First-principles data

DFT (r2SCAN) gives LiIn2I3 (space group Pnma) a bulk modulus B of 12 GPa.

r2SCAN+rVV10 predicts that rutile hafnium oxide has a bulk modulus B of 232 GPa. In the lab, HfO2 (PbCl2 type, Pnma) shows a bulk modulus of 340 GPa.

DFT (r2SCAN) predicts that MnPt7Ge2 (space group I4/mmm) has a bulk modulus B of 207 GPa.

r2SCAN+rVV10 predicts that Dy3InSe2 (space group Immm) has a bulk modulus B of 74 GPa.